Calculated properties

Compound, Case, Method, Remark, Result
non-crystalline Al3O3N, "reaction Al-O + NH3 → Al-NH2 + H-O of one molecule with one Al-O bond, at one 1.78 Å bond picked for a low transition state and for a low product, with the attacked Al bonded to 4 O and 1 N, and the leaving O to 3 Al at angles of 131° and 134° to the bond, with the molecule beside it, before it reacts", r2SCAN+rVV10, a learned potential made the glass; other bonds change too, net Bader charge of the aluminum atom under attack 2.48 e; Bader charge of the leaving oxygen -1.65 e; Bader charge of the nitrogen from the molecule -1.50 e; Bader charge of the transferred hydrogen 0.50 e
non-crystalline MgAl2O4, "reaction Al-O + HF → Al-F + H-O of one molecule with one Al-O bond, empty site before the molecule arrives, a chosen 1.74 Å Al–O bond whose attacked Al is bonded to 4 O and whose leaving O is bonded to 2 Al and 1 Mg at 94° and 122° to it", r2SCAN+rVV10, a learned potential made the glass, net Bader charge of the aluminum atom under attack 2.48 e; Bader charge of the leaving oxygen -1.65 e